DFT results

formula  symmetry  method  shear modulus G [GPa]  tensile modulus [GPa]
K3HI2  Pnma  r²SCAN+rVV10  7  17
As8Pd3Pt  P21/c  r²SCAN+rVV10  76  192
Cu2MnNSr2  Cmmm  r2SCAN  34  85
BaHf6S24Sb4Ta2  P-1  r2SCAN  17  41
CdI  P-3m1  r²SCAN+rVV10  8  20
Ta2Pd  P4/nmm  r2SCAN  72  193
AgBe2AlTe4  I-42m  r²SCAN+rVV10  27  69
Ge24Ta11Tc  C222  PBEsol  116  283